Simulation summary

Calculations on W_Mg (site 1 of 2) in orthorhombic V2Mg3O8 [Cmce] (1/6 substitution) with DFT (r2SCAN) yield an a of 5.993 Å, a cell length b of 11.54 Å, a c-axis lattice parameter of 8.389 Å, a mean dopant-site bond length (CN = 6) of 2.011 Å and a volume change per atom of 1.457 %.